Calculated properties

According to DFT-r2SCAN, an O atom (bonded to 1 In, 1 Ga and 1 Zn; 2.70 Å from the defect) (the higher in shift of 2 such) at an O vacancy holding one H (charge -1; as H on metal; the missing O was bonded to 1 In and 2 Ga; nearest metals Ga at 1.6 Å, Ga at 1.8 Å, In at 2.3 Å, Zn at 3.2 Å and Zn at 3.2 Å) in low-density a-InGaZnO4 model with ρ = 4.75 g·cm⁻³ (remark: not checked against measurements; a learned potential made the glass; metals trap two of the electrons, and in HSE06 such forms are almost never as stable as charge +1; without the cell's charged background, about 0.2 eV higher per unit of positive charge; with the core hole its sign may differ) has an initial-state O 1s core-level binding energy shift relative to the O average in the defect-free film of 0.11 eV and a ΔEB(O 1s, initial state) with respect to the same site in the defect-free cell of -0.10 eV.